- IrKF<sub>6</sub> (P4<sub>2</sub>/m, No. 84): a test of r2SCAN's magnetic order (no splitting calculated) mean altermagnetic splitting in HSE06 0.000 eV
- Mn<sub>2</sub>PrNaO<sub>6</sub> (Cmmm, No. 65): a test of r2SCAN's magnetic order (no splitting calculated) mean altermagnetic splitting in HSE06 0.000 eV
- NiTeO4 (P21/c): a test of r2SCAN+U+rVV10's magnetic order (no splitting calculated) mean altermagnetic splitting in HSE06 0.000 eV
- SrMoO3 (P21/m): a test of r2SCAN+U's magnetic order (no splitting calculated) mean altermagnetic splitting in HSE06 0.000 eV
- FeRb<sub>2</sub>O<sub>4</sub> (Pnma, No. 62): a test of r2SCAN+U's magnetic order (no splitting calculated) mean altermagnetic splitting in HSE06 0.000 eV
- VFeO<sub>3</sub> (R3c, No. 161): a study of an altermagnet's splitting in HSE06 (with r2SCAN+U's k-mesh correction) (remark: from a coarse k-mesh) mean altermagnetic splitting in HSE06 0.046 eV
- Cd2MnOsO6 (P21/m): a study of an altermagnet's splitting in HSE06 (with r2SCAN's k-mesh correction) (remark: from a coarse k-mesh) mean altermagnetic splitting in HSE06 0.016 eV
- IrO<sub>2</sub>F<sub>2</sub> (Cc, No. 9): a study of an altermagnet's splitting in HSE06 (with r2SCAN's k-mesh correction) (remark: from a coarse k-mesh) mean altermagnetic splitting in HSE06 0.067 eV
- CoTeO<sub>3</sub> (Pnma, No. 62): a study of an altermagnet's splitting in HSE06 (with r2SCAN+U+rVV10's k-mesh correction) mean altermagnetic splitting in HSE06 0.025 eV
- Sr2Fe3O3S2 (Pbam): a test of r2SCAN's magnetic order (no splitting calculated) mean altermagnetic splitting in HSE06 0.000 eV
- Ru<sub>2</sub>NiSr<sub>3</sub>O<sub>9</sub> (P-3c1, No. 165): a study of an altermagnet's splitting in HSE06 (with r2SCAN's k-mesh correction) (remark: from a coarse k-mesh) mean altermagnetic splitting in HSE06 0.012 eV
- CrNi<sub>4</sub>Cl<sub>10</sub> (C2/m, No. 12): a test of r2SCAN+U+rVV10's magnetic order (no splitting calculated) mean altermagnetic splitting in HSE06 0.000 eV